Within PBEsol at r²SCAN's lattice, a pair made of O at the C position and B at the Si position (OC–BSi) in 4H-SiC (P6₃mc, hexagonal) (4H polytype, charge +1, Cs symmetry, local vibrational mode: the highest of 2, mostly of atoms other than the defect's B and O, in a phonon gap) (remark: its lab check passed, but had no case like this) is found to have a harmonic frequency ω of 691 cm^-1.
An O atom (bonded to 3 Ga; to 4 Ga without the defect; 2.69 Å from the defect) at interstitial H (charge +1; as a hydroxyl; nearest metals Ga at 2.4 Å, Ga at 2.6 Å, Zn at 2.6 Å, Ga at 2.6 Å and Zn at 3.2 Å) in amorphous Ga-Zn oxide (Ga:Zn = 2:1) was studied in r²SCAN (remark: such values missed their lab check; a learned potential made the glass), where its ¹⁷O quadrupolar coupling constant C_Q equals 4.05 MHz and its η_Q equals 0.49.
Within rev-vdW-DF2, the band of the bend of CH bonded to two C and Hf (mixed with the C-C stretch of CH bonded to two C and Hf; the 3rd highest in wavenumber of 6 such; 4 modes per cell) at the reacting site after the step O-H* + HfCp2Cl2 → O-Hf(C5H5)2Cl* + HCl on α-cristobalite SiO2(101) with 4.9 single silanols per nm² (1.6 nm² cell) (remark: such values missed their lab check in r2SCAN+rVV10; the product may have lower forms) is found to have an intensity-weighted average harmonic wavenumber of 1056 cm^-1.
c-SrTiO₃:Ce (Pm-3m) with Ce_Sr on 6.25% of Sr sites, 1.0×10²¹ cm⁻³ (periodic charge-neutral doping, pristine r2SCAN lattice constants, SOC not included) was studied in r²SCAN (remark: not checked against measurements; forms that distort the whole host were lower), where its band velocity at the Fermi surface normalized to the undoped band's (corrected for the dopant array's band folding) equals 0.98, its unfolded-band spectral weight at k_F equals 98 %, its Ce contribution to the band at the Fermi level equals 0.9 % and its host band weight on the substitution site before doping (at the Fermi surface) equals 0.1 %.
Within r²SCAN+rVV10, Mn_2 on TiN(111):O, with O in all sites of the next N layer (lowest-energy structure found, unreacted with the surface) (remark: this method missed its lab check; an idealized termination) is found to have a cluster binding energy per atom vs. separated adatoms on the surface (positive = bound) of -0.06 eV, a dissociation energy for loss of one atom as an isolated adatom of -0.11 eV and a binding energy per atom relative to free atoms (positive = bound) of 2.67 eV.
the exchange reaction Ti(CH₃)Cl₃(g) + SiCl₄(g) → TiCl₄(g) + SiCl₃CH₃(g) was studied in ωB97M-V//ωB97X-D3(BJ) (remark: not checked against measurements), where its activation enthalpy at 298 K relative to the separated reactants on the singlet surface equals 151.2 kJ/mol.
Na at the In position (NaIn) in ZnInGaO₄ (R3m, rhombohedral) (ordered model, charge q = 0) was studied in r²SCAN, where its 6th shortest Na–O interatomic distance equals 2.42 angstrom and its Na–O stretching force constant for the 6th nearest O atom equals 0.4 eV/Å².
Within transition-state theory with Eckart tunneling on ωB97M-V//ωB97X-D3(BJ), the reaction of Ir(OH)₃F₃ with H₂O to form Ir(OH)₄F₂ and HF in the gas phase (remark: this method missed its lab check on rates; strong spin-orbit coupling is left out) is found to have a log10 k at 100 °C (high-pressure limit, k in cm³ molecule⁻¹ s⁻¹) of -32.1, a log10 k at 200 °C (high-pressure limit, k in cm³ molecule⁻¹ s⁻¹) of -28.1, a log10 k at 300 °C (high-pressure limit, k in cm³ molecule⁻¹ s⁻¹) of -25.4 and a log10 k at 400 °C (high-pressure limit, k in cm³ molecule⁻¹ s⁻¹) of -23.5.
H at the O position (HO) in corundum (Al₂O₃) (charge state -2, 1 unpaired electron, off-center H, resembling a vacancy-interstitial pair) was studied in r²SCAN, where its shortest H–Al distance among the neighbors of H and of its initial site equals 1.63 angstrom, its radial force constant for the shortest H–Al contact (counting Al atoms neighbouring H or its unrelaxed site) equals 8.0 eV/Å², its H–Al distance for the 2nd nearest Al atom among the neighbors of H and of its initial site equals 1.70 angstrom, its k_stretch(H–Al) for the 2nd nearest Al neighbouring H or its starting site equals 4.5 eV/Å², its shortest H–O distance among the neighbors of H and of its initial site equals 2.11 angstrom and its radial force constant for the shortest H–O contact (counting O atoms neighbouring H or its unrelaxed site) equals 4.0 eV/Å².
The band of the symmetric C-H stretch of CH3 bonded to N (5 modes per cell) at the reacting site after the step O-H* + Hf(NMe2)4 → O-Hf(NMe2)3* + HNMe2 on AlN(10-10), with one OH on each top Al and one H on each top N (0.9 nm² cell) was studied in rev-vdW-DF2 (remark: the product may have lower forms), where its average interatomic distance in the bonds that stretch equals 1.113 angstrom.
Within rev-vdW-DF2, Ni(CH3CH(CH2)CH3)(tmeda)Cl adsorbed on Al-terminated Ni2Al3(10-11) (tmeda: tetramethylethylenediamine) (remark: some starts fell apart, so it may be short-lived) is found to have a sum of net atomic Bader charges over the adsorbate of -0.93 e, a ΔΦ (after minus before adsorption) at one adsorbate per 1.93 nm² of -1.29 eV and a highest harmonic vibrational frequency of the adsorbate of 3055 cm^-1.
the reaction of SiCl(CH₃)₃ with CH₃CH₂OH to form SiCl(CH₃)₂(OCH₂CH₃) and CH₄ in the gas phase was studied in ωB97M-V//ωB97X-D3(BJ), where its ΔH_rxn at 298 K equals -112.5 kJ/mol, its reaction free energy ΔG at 100 °C and 1 bar equals -105.4 kJ/mol, its reaction free energy ΔG at 200 °C and 1 bar equals -102.5 kJ/mol, its reaction free energy ΔG at 300 °C and 1 bar equals -99.5 kJ/mol and its reaction free energy ΔG at 400 °C and 1 bar equals -96.2 kJ/mol.
Within rev-vdW-DF2, an ordered monolayer of the carboxylic acid C7H6O2 (R-COOH → RCOO* + ½ H2, R = phenyl) on clean ZrN(100) surface (grafting density 3.82 molecules/nm², 2 per simulation cell) (remark: this kind of calculation missed its lab check; such changes were mostly too negative) is found to have a work function change upon coating of -0.07 eV.
The band of the rock of CH3 bonded to Si (the highest in wavenumber of 3 such; 3 modes per cell) at the reacting site after the step N-H* + SiMe3(NMe2) → N-SiMe3* + HNMe2 on aminated monoclinic HfO2(001), with 3.8 bridging NH2 and 3.8 bridging OH per nm² (1.1 nm² cell) was studied in rev-vdW-DF2 (remark: such values missed their lab check in r2SCAN+rVV10; the product may have lower forms), where its intensity-weighted average harmonic wavenumber equals 857 cm^-1.
Within r²SCAN, Pt at the Nb position (PtNb) in rhombohedral LiNbO₃ (R3c, rhombohedral) (remark: the spin is unsure) is found to have a number of unpaired electrons in the +5 charge state of 0.0, a number of unpaired electrons in the +4 charge state of 1, a number of unpaired electrons in the +3 charge state of 2, a number of unpaired electrons in the +2 charge state of 3, a number of unpaired electrons in the +1 charge state of 2 and a number of unpaired electrons in the 0 charge state of 1.
An ordered monolayer of the phosphonic acid C8H19O3P (R-PO(OH)2 → RPO3H* + ½ H2, R = octyl) on bare WC(0001), ending in W (3.9 molecules per nm², 2 per cell) was studied in BEEF-vdW on rev-vdW-DF2 geometries (remark: not checked against measurements), where its monolayer formation energy per molecule from the uncoated substrate and the vapor (negative values favorable) equals -2.73 eV and its bare-substrate work function equals 5.11 eV.
Within ωB97X-D3(BJ), the reactant complex (RC) of the protolysis Ta(NH₂)₂I₃(g) + NH₃(g) → Ta(NH₂)₃I₂(g) + HI(g) (S = 0) is found to have an entropy relative to the separated reactants at 298 K and 1 bar of -152.2 J/(mol K) and a sum of Hirshfeld atomic charges Σq over the fragment from reactant 1 of -0.23 e.
A Cl atom (bonded to Al; accepting an H bond from N; one of 3 alike) of intact adsorbed AlCl3 on a-Si₂N₂O carrying 1.7 NH₂, 3.4 OH and 3.4 NH groups per square nanometre (adsorbate coverage of 0.85 per nm²) was studied in HSE06 ΔSCF on r²SCAN+rVV10 geometries (remark: its lab check passed, but had no case like this; one small patch, and a learned potential made the glass; the surface is metastable, as it has a lower form; a bond of the surface opens), where its E_B(Cl 2p3/2) (adsorbate-free surface E_vac = 0, calibrated to one experimental line) equals 203.23 eV.
the surface reaction Si₂H₆* + F* ⟶ SiH₃SiH₂* + HF* over Si-terminated TaSi₂(101̄2) with 15.7 nm⁻² of preadsorbed F (surface cell area 1.53 nm²) was studied in harmonic transition-state theory on r²SCAN+rVV10//rev-vdW-DF2 (remark: the same calculation in rev-vdW-DF2 missed its lab check on clean surfaces' barriers; the surface itself rearranges; the layer rearranges into a lower form than its reference; it may split as it lands; the layer rearranges into a higher form than its reference, and a lower one may exist; the layer has a lower arrangement that the search missed; the search may have missed a lower arrangement of the layer; may include a further rebuilding of the surface), where its log10(k_f/s⁻¹) at 200 °C, per site at unit coverages equals -18.8, its log10(k_f/s⁻¹) at 300 °C, per site at unit coverages equals -13.2 and its log10(k_f/s⁻¹) at 400 °C, per site at unit coverages equals -9.3.
Within r²SCAN, tetragonal (P42/nmc) ZrO₂ co-doped with 6.25 at.% Y and 3.12 at.% Mo (cation basis) (0 GPa, Zr₂₉Y₂MoO₆₄ quasirandom supercell, single configuration) (remark: the same calculation in r2SCAN+rVV10 missed its lab check) is found to have a relative energy (polar Pca2_1 phase = 0) of 3.2 meV per formula unit.
the bilayer with PtSe₂ below and SnSSe above, AbC AcB stacking, SnSSe layered S-Sn-Se from the bottom (stacking listed bottom to top, anions in uppercase, layers strained to a common in-plane lattice constant) was studied in LDA (remark: not checked against measurements; rough, as the gap is nearly or fully closed), where its vertical distance between the nearest atomic planes of adjacent layers equals 2.672 angstrom, its potential step (top vacuum minus bottom vacuum) equals 368.3 mV, its interlayer shear mode frequency in the rigid-layer approximation equals 19.7 cm^-1 and its rigid-layer breathing mode frequency equals 25.7 cm^-1.
The removal of one surface atom as GaF3(g) on fluorinated β-Ga₂O₃(010) after reconstruction, featuring terminal and bridging F, where each of 0.7 O per nm² is replaced by 2 F (1.37 nm² surface cell) was studied in rev-vdW-DF2//r²SCAN+rVV10 (remark: not checked against measurements; a rebuilt layer, which a real surface needn't reach; an upper bound), where its ΔE_removal at the most favorable site found, with any ligands drawn from the surface equals 3.75 eV.
Within ωB97M-V/SMD//B3LYP-D4 with no outer waters, the aqueous conversion of [Fe(C9H6NO)(H2O)4]²⁺ (octahedral, sextet, ligand bound by 1 phenolic O and 1 ring N) to [Fe(C9H6NO)(H2O)3]²⁺ (trigonal bipyramidal, sextet, ligand bound by 1 phenolic O and 1 ring N) (balanced by liquid water; ligand, in any protonation state: 8-hydroxyquinolinate) (remark: not checked against measurements; a ligand is largely a radical, so the oxidation state is only formal) is found to have a ΔG⦵ at 25 °C of 11.8 kJ/mol.
a doubly H-occupied O vacancy in amorphous indium gallium zinc oxide (In:Ga:Zn = 3:2:1) (mean value over the sites) was studied in HISS + transition-state theory with r²SCAN prefactors (remark: a learned potential made the glass; not checked against measurements; in r2SCAN it would probably ionise first at some sites; leaves out hops that are too fast for the theory, which lowers the mean), where its common logarithm of the jump frequency in s⁻¹ for the lowest-barrier H migration step among metal cations, charge state 0, at 100 °C equals 0.4.